First-principles data

[DFT-r2SCAN] amorphous In-Ga-Zn-O (In:Ga:Zn = 2:3:1), In atom (with a share of the trapped electrons; neighbours O at 2.12, 2.14, 2.16 and 2.42 Å; nearest metal Ga at 2.80 Å; 2.63 Å from the defect) at interstitial H (charge -1; as a hydroxyl; nearest metals Zn at 2.4 Å, Zn at 2.5 Å, In at 2.6 Å, Ga at 2.9 Å and Ga at 3.3 Å) (remark: not checked against measurements; a learned potential made the glass; metals trap two of the electrons, and in HSE06 such forms are almost never as stable as charge +1; includes a lasting rearrangement of the glass; without the cell's charged background, about 0.2 eV higher per unit of positive charge; with the core hole its sign may differ): initial-state chemical shift of the In 1s binding energy from its mean in the defect-free film = 0.17 eV, initial-state In 1s core-level binding energy shift relative to the same atom in the defect-free structure = 0.01 eV
[DFT-r2SCAN] amorphous In-Ga oxide (In:Ga = 3:1), In atom (bonded to 5 O and 1 H; to 5 O without the defect; 2.01 Å from the defect) at interstitial H (charge -1; as H on metal; nearest metals In at 1.7 Å, In at 2.0 Å, In at 3.0 Å, In at 3.3 Å and In at 3.4 Å) (remark: not checked against measurements; a learned potential made the glass; usually not the lowest form at this charge; without the cell's charged background, about 0.2 eV higher per unit of positive charge; with the core hole its sign may differ): initial-state chemical shift of the In 1s binding energy from its mean in the defect-free film = 0.27 eV, initial-state In 1s core-level binding energy shift relative to the same atom in the defect-free structure = -0.09 eV
[DFT-r2SCAN] amorphous In-Ga-Zn-O (In:Ga:Zn = 3:2:1), In atom (bonded to 5 O; 3.87 Å from the defect) at interstitial H (charge +1; as a hydroxyl; nearest metals In at 2.6 Å, In at 2.6 Å, Ga at 2.6 Å, Ga at 2.7 Å and In at 3.0 Å) (remark: not checked against measurements; a learned potential made the glass; without the cell's charged background, about 0.2 eV higher per unit of positive charge; with the core hole its sign may differ): initial-state chemical shift of the In 1s binding energy from its mean in the defect-free film = 0.03 eV, initial-state In 1s core-level binding energy shift relative to the same atom in the defect-free structure = 0.06 eV
[DFT-r2SCAN] amorphous In2O3, In atom (neighbours O at 2.06, 2.10, 2.15, 2.17 and 2.18 Å; nearest metal In at 2.93 Å; 2.42 Å from the defect) at an O vacancy (charge +2; the missing O was bonded to 4 In; nearest metals In at 2.4 Å, In at 2.4 Å, In at 2.4 Å, In at 2.5 Å and In at 3.1 Å) (remark: not checked against measurements; a learned potential made the glass; without the cell's charged background, about 0.2 eV higher per unit of positive charge; with the core hole its sign may differ): initial-state chemical shift of the In 1s binding energy from its mean in the defect-free film = 0.04 eV, initial-state In 1s core-level binding energy shift relative to the same atom in the defect-free structure = 0.53 eV
[DFT-r2SCAN] amorphous In-Ga-Zn-O (In:Ga:Zn = 3:1:1), In atom (bonded to 6 O; 3.92 Å from the defect) at interstitial H (charge +1; as a hydroxyl; nearest metals Zn at 2.3 Å, In at 2.6 Å, In at 2.6 Å, In at 2.6 Å and In at 3.0 Å) (remark: not checked against measurements; a learned potential made the glass; the structure isn't a minimum in HSE06; includes a lasting rearrangement of the glass; without the cell's charged background, about 0.2 eV higher per unit of positive charge; with the core hole its sign may differ): initial-state chemical shift of the In 1s binding energy from its mean in the defect-free film = 0.47 eV, initial-state In 1s core-level binding energy shift relative to the same atom in the defect-free structure = 0.15 eV
[DFT-r2SCAN] amorphous In-Ga-Zn-O (In:Ga:Zn = 2:1:3), In atom (neighbours O at 2.06, 2.09, 2.21, 2.36 and 2.41 Å; H at 1.86 Å; nearest metal Zn at 3.11 Å; 1.86 Å from the defect) at interstitial H (charge -1; as H on metal; nearest metals In at 1.9 Å, In at 2.5 Å, In at 2.5 Å, Zn at 2.5 Å and Ga at 2.7 Å) (remark: not checked against measurements; a learned potential made the glass; usually not the lowest form at this charge; without the cell's charged background, about 0.2 eV higher per unit of positive charge; with the core hole its sign may differ): initial-state chemical shift of the In 1s binding energy from its mean in the defect-free film = -0.07 eV, initial-state In 1s core-level binding energy shift relative to the same atom in the defect-free structure = -0.38 eV
[DFT-r2SCAN] amorphous In-Zn-O with In:Zn = 1:2, In atom (bonded to 6 O; 3.95 Å from the defect) at an O vacancy with one H 2.4 Å away (charge -1; as H on metal; the missing O was bonded to 2 In and 2 Zn; the metals nearest to the vacant site are In at 1.8 Å, Zn at 2.2 Å, In at 2.4 Å, Zn at 2.4 Å and Zn at 3.5 Å) (remark: not checked against measurements; a learned potential made the glass; it may ionize in a larger cell; metals trap two of the electrons, and in HSE06 such forms are almost never as stable as charge +1; without the cell's charged background, about 0.2 eV higher per unit of positive charge; with the core hole its sign may differ): initial-state chemical shift of the In 1s binding energy from its mean in the defect-free film = -0.03 eV, initial-state In 1s core-level binding energy shift relative to the same atom in the defect-free structure = 0.01 eV
[DFT-r2SCAN] amorphous In-Ga-Zn oxide (In:Ga:Zn = 3:1:2), In atom (bonded to 5 O; to 6 O without the defect; 3.19 Å from the defect) at an O vacancy holding two H (charge +2; as one H on metal and a hydroxyl; the missing O was bonded to 4 In; nearest metals In at 2.1 Å, In at 2.3 Å, In at 2.3 Å, In at 2.6 Å and Ga at 3.5 Å) (remark: not checked against measurements; a learned potential made the glass; without the cell's charged background, about 0.2 eV higher per unit of positive charge; with the core hole its sign may differ): initial-state chemical shift of the In 1s binding energy from its mean in the defect-free film = -0.48 eV, initial-state In 1s core-level binding energy shift relative to the same atom in the defect-free structure = -0.12 eV